Calculated properties

Calculations on monoclinic BaCu3SbO5 (P2/c) (without spin polarization) with r²SCAN yield a volume of 14.8 Å³ per atom.
Calculations on ScNiAs (P-62m) with r2SCAN+rVV10 yield a volume of 15.0 Å³ per atom.
Calculations on monoclinic Ba2SnMo2N4 (P2_1) with r²SCAN yield a volume of 20.8 Å³ per atom.
Calculations on monoclinic MgNi3Fe5Cr3O16 (Cm) with r²SCAN yield a volume of 10.2 Å³ per atom.
With r2SCAN+rVV10, we obtain for tetragonal Th2COTe (I-4m2) a volume of 22.1 Å³ per atom.
With r²SCAN, we obtain for cubic RaRuO3 (Pm-3m) a volume of 13.5 Å³ per atom.
Calculations on lithiated spinel LiTiO2 with r²SCAN yield a volume of 9.0 Å³ per atom.
Calculations on trigonal MoNi2ZnP3 (P3) with r2SCAN+rVV10 yield a volume of 13.4 Å³ per atom.